Compound, Space group, Functional, Result
KZnH₃, "Pnma, orthorhombic", r²SCAN, crystallographic density Dx 2.30 g/cm^3; formation energy with respect to competing phases -2 meV/atom; cohesive energy (E_coh) 2.10 eV/atom
Sc₃Se₄, "Cmmm, orthorhombic", "r2SCAN+rVV10, for the best-conducting or the mean polarisation", energy ħω_pl of the lowest plasma resonance (highest-conductivity or mean polarisation) 1.20 eV
Si₂(CN₂)N₂, "Aea2, orthorhombic", HSE, computed minimum direct band gap 5.82 eV
LiLaSn₃Te₅, "R3m, rhombohedral", r²SCAN, total magnetic moment per atom 0.00 μB/atom
Si₂C₅, "Pna2₁, orthorhombic", r²SCAN, crystallographic density Dx 1.69 g/cm^3; formation energy with respect to competing phases 1223 meV/atom; cohesive energy (E_coh) 5.72 eV/atom
AlSiP₃, "Pnma, orthorhombic", r²SCAN, incompressibility 92 GPa
Ta₃Nb₆H₅O₇, "P4/mmm, tetragonal", r²SCAN, ΔHf -1.44 eV/atom
MgGa2Se2S2, C2, HSE, computed bandgap 3.31 eV